First-principles data

## glassy GaF3, reaction Ga* + 3 F* + 2 HCl(g) → Ga vacancy + GaFCl2(g) + 2 HF(g) at a top Ga atom (originally bonded to 5 F), 1.39 nm² surface cell
HSE06-D3(BJ)//r2SCAN+rVV10 results
remark: r2SCAN+rVV10 missed its lab check on which materials etch; one site of one small amorphous model
overall reaction energy, normalised to the number of atoms removed: 1.86 eV

## transition structure for formation of MoHF5 and SiH3SiH2F via gas-phase ligand exchange of MoF6 with Si2H6, on the singlet potential energy surface
ωB97X-D3(BJ) results
abs(ν_imag): 237 cm^-1
Mo–Si bond length (additional bond between the reactants): 3.02 Å
Mo–Si Mayer BO (additional inter-reactant bond): 0.24
sum of Hirshfeld atomic charges Σq over the fragment from reactant 1: -0.09 e

## otherwise H-saturated Si(001)(2×1) containing rebonded SB steps, reaction AsH3(g) → AsH2* + H* (dissociative adsorption) at the two atoms of the upper terrace's last dimer (bare Si and bare Si), 4.73 nm² surface cell
rev-vdW-DF2//r2SCAN+rVV10 results
remark: r2SCAN+rVV10 missed its lab check on barriers
activation barrier relative to the adsorbed state: 0.43 eV
apparent activation energy (TS relative to the separated reactants): -0.14 eV
activation energy of the reverse reaction: 2.15 eV

## reaction H2O + Si(OH)3(GeH3) → Si(OH)4 + GeH4 in aqueous solution, undissociated species, c = 1 mol/L, pure H2O as implicit solvent only
r2SCAN-D4/SMD//B3LYP-D4 results
remark: checked against only a few measurements
ΔG at 25 °C: -108.9 kJ mol⁻¹